DFT-r2SCAN gives monoclinic MoZr5 (30-1) (#12) a work function of 3.3 eV.
DFT-r2SCAN predicts that RaBr2 (Fm-3m) has a net magnetic moment of 0.0 μB/atom.
r²SCAN+rVV10 gives orthorhombic PbCa2S3 (#63) a mean electron effective mass of 0.28 m_e.
r²SCANh gives orthorhombic Zn4Te3S (#31) an electronic permittivity of 6.81, a lowest optical vibration at Γ of 46 cm⁻¹ and a highest vibration at Γ, with the longitudinal shift of 311 cm⁻¹.
r²SCAN+U predicts that monoclinic Ti4BiGd3O14 (#4) has a formation energy of -3.3 eV/atom.
DFT-PBEsol predicts that rhombohedral Cd4Ti5C3 (#166) has a phonon-limited resistivity at 300 K along the best direction of 11.78 μΩ cm, a ratio of the highest to the lowest resistivity by direction of 4.74, a phonon-limited resistivity at 77 K by Ziman's formula of 2.34 μΩ cm, a rise of the phonon-limited resistivity with temperature at 300 K of 0.397 % per K, a Drude lifetime of the electrons at 300 K of 17.8 fs and a plasma energy in PBEsol of 4.14 eV.
DFT-r2SCAN gives rhombohedral HfMgH4 (#160) a density of 6.67 g/cm³, an energy above competing phases of 19 meV/atom, a cohesive energy of 3.33 eV/atom and a states at Fermi level of 0.09 per eV per atom.
HSE06, on the structure from r²SCAN, of the electrons alone, at long wavelengths gives orthorhombic Ti2GdRbO6 (#36) a refractive index of 2.175 and a birefringence of 0.134.
strained cells' stresses (r²SCAN+rVV10) gives orthorhombic SnGeS2 (#63) a longitudinal modulus, as AMSET was given it of 49 GPa.
r²SCAN+D4 gives orthorhombic Pu2Te5 (#63) a density of 8.81 g/cm³, an energy above competing phases of 4 meV/atom and a states at Fermi level of 0.68 per eV per atom.
DFT-r2SCAN predicts that orthorhombic ScAsO4 (scandium arsenate) (#65) has a calculated least direct gap of 1.51 eV.
r²SCAN+rVV10 predicts that BiGa2Ge4SbTe12 (P1) has a volume of 31 Å³/atom.